DFT results

1. intermetallic Na3AgIn2 [Fd-3m], r2SCAN-optimized geometry: PBEsol + Boltzmann transport with a constant mean free path (remark: the same calculation in r2SCAN missed its lab check; may not be converged) apparent Hall density at T = 295 K based on the magnitude of the average RH 1.21 ×10²² cm⁻³, carrier Hall mobility normalised to a mean free path of 1 nm at 295 K 1.52 cm² V⁻¹ s⁻¹
2. InGaZnO4 [P2/m], vacancy of Ga, with its cations ordered, net spin 1 μB at charge -2 and 0 μB at charge -3: DD-r2SCAN (remark: one charge is never the lowest (negative U); the same atoms are lower as another defect) ε(2−/3−) − Ev 2.31 eV, Ec − ε(2−/3−) 1.78 eV
3. ruthenium aluminide (RuAl) [Pm-3m], free-standing (110) slab, 2.95 nm thick,, 14-atomic-layer slab, ordered N adsorption on the top side at a coverage of 7.9 × 10¹⁴ atoms/cm², conduction along [1-10] at 300 K: DFT (r2SCAN) (remark: not checked against measurements; magnetic here, unlike the bulk, perhaps spuriously; functionals differ widely on its moments) ballistic conductance per width G/W at -0.2 eV relative to the Fermi level 33.4 G₀/nm, ballistic conductance per width G/W at -0.1 eV relative to the Fermi level 31.7 G₀/nm, ballistic conductance per width G/W at +0.1 eV relative to the Fermi level 27.6 G₀/nm, ballistic conductance per width G/W at +0.2 eV relative to the Fermi level 24.1 G₀/nm
4. hydroxylated HfO2 (monoclinic) (001), 7.6 bridging OH/nm^2, reaction O-Hf(NMe2)3* + H2O → O-Hf(NMe2)2(OH)* + HNMe2 (co-reactant's ligand exchange; following O-H* + Hf(NMe2)4 → O-Hf(NMe2)3* + HNMe2; the grafted Hf is bonded to two O and one OH of the surface), surface cell area 1.06 nm²: HSE06-D3(BJ)//r2SCAN+rVV10 (remark: r2SCAN+rVV10 missed its lab check on barriers) activation barrier from an intermediate 0.25 eV, ΔE‡ measured from the infinitely separated reactants -0.87 eV, barrier for the back reaction out of an intermediate 0.43 eV, effective energy barrier including the desorption step (largest climb from any state to any later state) 1.04 eV
5. amorphous InZnO_x (In/Zn = 5/1), O atom (bonded to 3 In; 2.83 Å from the defect) at an O vacancy (charge 0; the missing O was bonded to 3 In and 1 Zn; nearest metals In at 1.8 Å, Zn at 2.4 Å, In at 2.6 Å, In at 2.7 Å and In at 3.0 Å): DFT (r2SCAN) (remark: such values missed their lab check; a learned potential made the glass; it may ionize in a larger cell) ¹⁷O quadrupolar coupling constant C_Q 4.83 MHz, ηQ 0.60
6. gas-phase reaction HfEt4 → HfHEt3 + C2H4: ωB97M-V//PBE0-D3(BJ) (remark: not checked against measurements) ΔrH(298 K) 123.4 kJ/mol, Gibbs energy change on reaction at 298 K and 1 bar 83 kJ/mol, Gibbs energy change on reaction at 500 K and 1 bar 52 kJ/mol, Gibbs energy change on reaction at 700 K and 1 bar 23 kJ/mol
7. rhodium metal (Rh), chromium–vacancy pair moving on the rhodium sublattice, path: the lowest for long-range travel: RPBE diffusion energy barrier 1.47 eV
8. single N-for-O substitution in an amorphous oxide with cation composition In:Ga:Zn = 4:1:1, on the site of a host O formerly bound to In (2.05 Å), In (2.18 Å), In (2.26 Å) and In (2.46 Å): HISS (remark: a learned potential made the glass; not checked against measurements, and a related check on crystals missed; one site in one model) V_O filling energy per ½N2 (charge 0 vacant, -1 occupied, εF at the CBM, negative if energy is released) 0.54 eV, V_O filling energy per ½N2 (charge +2 vacant, -1 occupied, εF at the CBM, negative if energy is released) 0.81 eV
9. intermetallic IrAl [Pm-3m], free-standing (111) slab, 3.03 nm thick,, 35-atomic-layer slab, Al termination on both surfaces, 300 K, current ∥ [10-1]: PBEsol on rescaled r2SCAN geometries (remark: not checked against measurements) ballistic conductance per unit width 11.8 G₀/nm, ballistic conductance per unit cross-sectional area 0.302 ×10¹⁵ S/m², conductance per unit cross section relative to bulk in the ballistic limit 0.942, electrical conductivity normalized to the bulk value for the same constant relaxation time 0.763
10. clean Mo(110), reaction MoCl5 → MoCl4* + Cl* at a full inhibitor layer of bis(dimethylamino)dimethylsilane (bound by SiMe2(NMe2)2 → SiC6H17N2* + ½ H2; 2.0 per nm²), 1.54 nm² periodic slab, gas held at 10 Pa: transition-state theory on r2SCAN+rVV10 (remark: not checked against measurements; from a constrained structure, not a true saddle; other bonds change too; the inhibitors move aside, over an unknown barrier; with estimated vibrations) log10 of the backward rate constant (s⁻¹) at 400 °C 6.4
11. TiO2 in the amorphous state: r2SCAN on r2SCAN+rVV10 cells (remark: a learned potential made the glass) static dielectric constant 33.00, electronic dielectric constant 5.44
12. hafnon (hafnium silicate), vacancy-vacancy pair (VO–VSi), charge -1, spin 1/2, about C1 symmetry, nucleus: Hf with 8 O at 1.92 to 2.37 Å, 4.48 Å from the atom with the most spin: r2SCAN on HSE06 geometries (remark: this charge is never the stable one; the isotropic part lacks core polarization) A_iso(¹⁷⁷Hf) 9.00 MHz, ¹⁷⁷Hf dipolar HFC A_dip (A∥ = A_iso + 2A_dip) 0.98 MHz
13. β-Si3N4(0001) carrying OH at 6.0 per nm² and NH at 6.0 per nm², with 2.0 OH per nm² converted to Cl, surface unit cell of 1.50 nm²: r2SCAN+rVV10 (remark: from a provisional projection; the starting surface has a lower form) average Si-N back-bond ICOHP before surface modification (bonds that stay intact, surface Si that receives 1 added Cl) -8.18 eV, ⟨ICOHP⟩ of intact Si–N backbonds, after modification, surface Si with 1 added Cl -8.15 eV
14. Pd5ZnSe [P4/mmm], r2SCAN structure: HSE06 + Boltzmann transport with a constant mean free path (remark: the same calculation in r2SCAN missed its lab check) apparent Hall density at T = 295 K based on the magnitude of the average RH 1.03 ×10²² cm⁻³, carrier Hall mobility normalised to a mean free path of 1 nm at 295 K 1.94 cm² V⁻¹ s⁻¹
15. clean Cu(111), C atom (bonded to 3 H and N) of intact adsorbed MeNH2, surface coverage 1.14 nm⁻²: RPBE ΔSCF on r2SCAN+rVV10 geometries (remark: not checked against measurements) core-level C 1s binding-energy shift (relative to C bonded to 3 H and N in gaseous MeNH2, after adding the adsorbate-free surface's work function) -0.97 eV
16. bixbyite In2O3 [Ia-3], Ag on In's site, on the 24d site with 6 O neighbours at a mean 2.19 Å: r2SCAN with HSE06 band edges (remark: the carriers may be the host's own; a charge may not be stable) maximum stable charge state 2 e